When Zn on Si's site in 3C-SiC [F-43m] (net spin 3 μB at charge +1 and 2 μB at charge 0) is calculated with DD-r2SCAN + one-dimensional multiphonon theory with HSE06 coupling (remark: from an extrapolated curve; such values missed their lab check badly, and real capture can be far faster), the hole-capture cross section of the 0 charge state at 300 K, direct multiphonon process is 8.9e-15 cm².
We ran HSE06 + one-dimensional multiphonon theory on a pair made of substitutional Al on the Si site and substitutional C on the Si site in alpha-quartz silicon dioxide [P3_221, No. 154] (net spin 2 μB at charge +1 and 1 μB at charge 0) (remark: from an extrapolated curve; near or past the s-wave limit, so it only shows fast capture; such values missed their lab check badly, and real capture can be far faster) and found that its hole-capture cross section of the 0 charge state at 300 K, direct multiphonon process is 1.1e-14 cm², its hole-capture cross section of the 0 charge state at 150 K, direct multiphonon process is 1.5e-14 cm², its hole-capture cross section of the 0 charge state at 450 K, direct multiphonon process is 9.2e-15 cm², its hole capture coefficient C_p at 300 K by direct multiphonon capture, initial charge state 0 is 6.2e-08 cm³/s and its local Arrhenius activation energy of the cross-section for capturing a hole at charge 0, near 300 K is -0.01 eV.